Task: estimate the HSE06 on r2SCAN+rVV10 geometries result for P42/nmc tetragonal ZrO₂ containing 6.25% lanthanum and 6.25% vanadium on the metal sites (zero external stress, random alloy modelled by one Zr₂₈La₂V₂O₆₄ SQS) (remark: the same calculation in r2SCAN+rVV10 missed its lab check).
Answer: energy above the monoclinic phase -0.5 meV per formula unit